Crystal & Space group & Case & Theory & Remark & Result \\
\hline
La$_{12}$Co$_{6}$Zn & Im-3 & - & r2SCAN+SOC & - & lanthanum orbital moment m$_{orb}$ for S ∥ c -0.011 μB; orbital contribution to the La magnetic moment with spins oriented along the a axis -0.006 μB \\
Zr$_{5}$Ge$_{3}$ in contact with InGaAs$_{2}$(001) & - & - & r2SCAN with HSE06 band edges & this method failed its lab check & n-type Schottky barrier height -0.23 eV; p-type Schottky barrier height 0.75 eV \\
K2Dy2USe6 & C2/m, monoclinic & - & r2SCAN+rVV10 & 4f levels left out & E$_{form}$ (SOC) -1.897 eV atom⁻¹ \\
Ti5Co4Rh & P4/mmm & - & r2SCAN+SOC & - & anisotropy constant K -0.10 MJ/m³; magnetic anisotropy ΔE -0.022 meV per magnetic atom \\
FeVMoO$_{7}$ & P-1 & 300 K & r2SCAN+U & - & grain-interior phonon thermal conductivity parallel to a at 100 nm grain size 2.3 W/m-K; b-axis lattice thermal conductivity of a single 100 nm grain 1.3 W/m-K; c-axis lattice thermal conductivity of a single 100 nm grain 1.8 W/m-K \\
CuNb$_{13}$O$_{33}$ & C2/m & Nb-site W, 4i site at (0.07, 0, 0.73), under the growth conditions most favorable for the defect & r2SCAN with HSE06 band edges & further charges may be stable; By its imaginary polar vibration the perfect crystal would distort at 0 K, and these numbers are for the undistorted form & defect formation energy at mid-gap -0.13 eV \\
a-Cu$_{63}$Ti$_{14}$Ni$_{7}$N$_{16}$ & - & - & r2SCAN & a learned potential made the glass & mean coordination by solid-angle shells 10.640; mean bond length by solid-angle shells 2.542 Å \\
RuIrGe$_{2}$ & Pmc2$_{1}$ & - & r2SCAN & - & main component V$_{zz}$ of the EFG tensor at Ir 19.5 ×10²¹ V/m²; asymmetry parameter η of the Ir EFG tensor 0.55 \\
Y$_{3}$Ir$_{2}$PdIn$_{2}$Sn & Amm2 & - & r2SCAN & - & main component V$_{zz}$ of the EFG tensor at Ir 36.3 ×10²¹ V/m²; asymmetry parameter η of the Ir EFG tensor 0.22; unsigned quadrupole coupling constant (QCC) of Ir 715 MHz; maximum iridium nuclear quadrupole resonance (NQR) frequency 361 MHz \\
Yb in contact with InGaP$_{2}$(110) & - & - & r2SCAN with HSE06 band edges & this method failed a lab check: a barrier's change between two contacts on one III–V crystal; this method failed a lab check: a barrier's change between two nitrides or other such compounds on Si or Ge & n-type Schottky barrier height 0.60 eV \\
CaB$_{4}$O$_{6}$F$_{2}$ & P-1 & electron transport & HSE06+SOC & - & thermopower at 600 K for a doping level of 1e+21 cm⁻³ -41 uV/K \\
Co2Ni5Pd2 & C2/m & - & r2SCAN+SOC & - & Co orbital magnetic moment (spin quantization axis along [1 0 0.37]) 0.092 μB; Pd orbital magnetic moment (spin quantization axis along [1 0 0.37]) 0.028 μB; μ$_{orb}$ of Pd (spins ∥ b) 0.027 μB \\
Ta$_{2}$Mn$_{3}$Ge & P6$_{3}$/mmc & - & r2SCAN+SOC & - & tantalum orbital moment m$_{orb}$ for S ∥ c -0.015 μB; manganese orbital moment m$_{orb}$ for S ∥ c 0.005 μB; orbital contribution to the Mn magnetic moment with spins oriented along the a axis 0.014 μB \\
Pd$_{6}$Au$_{2}$In & C2/m & gold-197 Mössbauer spectra & r2SCAN & - & quadrupole splitting ΔE$_{Q}$ of Au -0.53 mm/s; main component V$_{zz}$ of the EFG tensor at Au -4.96 ×10²¹ V/m²; asymmetry parameter η of the Au EFG tensor 0.03 \\
V$_{6}$Mn$_{5}$Ir & Immm & - & r2SCAN+SOC & - & iridium orbital moment m$_{orb}$ for S ∥ c 0.093 μB; orbital contribution to the Ir magnetic moment with spins oriented along the a axis 0.094 μB \\
MnFeGa$_{12}$ & Pm & - & r2SCAN & - & DOS at E$_{F}$ 0.40 per eV per atom \\
LiCuVO4 & Imma & at 300 K & r2SCAN & - & heat-capacity-weighted anharmonic phonon linewidth as a percentage of frequency 3.2 \\
Cu$_{2}$MnGe & P4/mmm & - & r2SCAN+SOC & - & manganese orbital moment m$_{orb}$ for S ∥ c 0.009 μB; orbital contribution to the Mn magnetic moment with spins oriented along the a axis 0.007 μB \\
FeOCl-type titanium nitride iodide & - & - & HSE06+SOC & - & S (undoped, 300 K) 24 uV/K; S (undoped, 600 K) 11 uV/K \\
Nb$_{2}$O$_{2}$(SO$_{4}$)$_{3}$ & Pna2$_{1}$ & O-site Cl, under growth conditions most conducive to the defect, on the 4a site at (0.12, 0.65, 0.23) & r2SCAN with HSE06 band edges & - & defect formation energy at mid-gap 0.21 eV \\
rhombohedral LaAlO3 & R-3c & Mg on Al's site next to Sr on La's site & HSE06 & a level of Mg_Al–Sr_La may be missing & metastable acceptor level (0/−) above E$_{v}$ 0.62 eV; metastable acceptor level (0/−) below E$_{c}$ 4.84 eV; metastable double acceptor level (−/2−) above E$_{v}$ 0.49 eV; metastable double acceptor level (−/2−) below E$_{c}$ 4.97 eV \\
La$_{3}$Pt$_{2}$AuIn$_{3}$ & P-62m & - & r2SCAN & - & main component V$_{zz}$ of the EFG tensor at Au 7.22 ×10²¹ V/m²; asymmetry parameter η of the Au EFG tensor 0.00; unsigned quadrupole coupling constant (QCC) of Au 95.5 MHz; maximum gold nuclear quadrupole resonance (NQR) frequency 47.8 MHz \\
ScCoSb & P-62m & - & r2SCAN+SOC & - & anisotropy constant K -0.35 MJ/m³; magnetic anisotropy ΔE -0.12 meV per magnetic atom \\
LiAm$_{2}$O$_{3}$ & Immm & - & r2SCAN & - & lowest volume plasmon energy E$_{p}$ 12.31 eV; width of the photon-energy range with hyperbolic dispersion 0.00 eV \\
interface between Pb(001) and TiO$_{2}$(100) (rutile type) & - & - & r2SCAN+rVV10 & this method failed a lab check: a work of adhesion's change between two substrates & work of interfacial separation per unit area 0.46 J/m2; work of adhesion W$_{ad}$ (at most 2γ_metal) 0.46 J/m2; wetting angle 91 deg \\
Ca$_{5}$Si$_{2}$Sb & I4/mcm & - & r2SCAN & - & theoretical band gap 0.2 eV \\
CaAu2Zn2In & P-3m1 & 197Au Mössbauer spectrum & r2SCAN & - & quadrupole splitting ΔE$_{Q}$ of Au 2.01 mm/s; main component V$_{zz}$ of the EFG tensor at Au 19.0 ×10²¹ V/m²; asymmetry parameter η of the Au EFG tensor 0.00 \\
MgMoTeO$_{6}$ (magnesium telluromolybdate) & P2$_{1}$2$_{1}$2 & 300 K & r2SCAN+rVV10 & - & lattice heat conductivity 3.1 W/m-K; lattice thermal conductivity κ$_{l}$ in the absence of isotopic disorder 3.1 W/m-K; lattice thermal conductivity at a grain size of 100 nm 2.5 W/m-K; lattice thermal diffusivity (D$_{lat}$) 1.3 mm²/s; C$_{V}$ 2.40 MJ/(m³ K); heat-capacity-weighted anharmonic phonon linewidth as a percentage of frequency 2.6 \\
Ca$_{2}$Al$_{2}$Hf$_{2}$O$_{9}$ & Pbcn & Hf antisite on the Al site & r2SCAN with HSE06 band edges & - & triple acceptor level (2−/3−) above E$_{v}$ 6.51 eV; triple acceptor level (2−/3−) below E$_{c}$ 0.34 eV \\
BaFe$_{2}$(PO$_{4}$)$_{2}$ & P1 & - & r2SCAN+U & - & phonon contribution to the Helmholtz free energy (T = 600 K) -27 meV per atom \\
Nb$_{5}$Ir$_{4}$Au & P4/mmm & gold-197 Mössbauer spectra & r2SCAN & - & quadrupole splitting ΔE$_{Q}$ of Au -2.12 mm/s; main component V$_{zz}$ of the EFG tensor at Au -20.0 ×10²¹ V/m²; asymmetry parameter η of the Au EFG tensor 0.00 \\
moissanite-6H (silicon carbide) & - & C-site B, Wyck. 2b, frac. coords. 1/3 2/3 0.04 & HSE06 & - & ZPL position for electron capture by a center of charge 0 2.18 eV; relaxation energy E$_{rel}$ (electron capture, initial charge 0) 0.48 eV; mean phonon energy ħω for electron capture at q = 0 89 meV; free-to-bound emission peak (radiative electron capture, initial q = 0) 1.70 eV; luminescence band width at room temperature for capture of an electron by the defect with charge 0 0.50 eV \\